DFT results

When Te1 Zn1 (P6$_{4}$22) (-2% biaxial strain in the (10-10) plane) is calculated with r²SCANh, the calculated bandgap is 1.40 eV. As measured, unstrained Te1 Zn1 (F-43m) has a band gap of 2.3 eV (bulk).
When Ag3 Au1 O8 Zn2 (P$\bar{1}$) (on the lattice of Ag3AuCd2O8) is calculated with DFT (PBEsol), the calculated bandgap is 0.84 eV.